Computed values

- Zn₈Cu₁₆PbSi₇Te₃₂ in P4̄2m, No. 111: HSEsol computed band gap 0.60 eV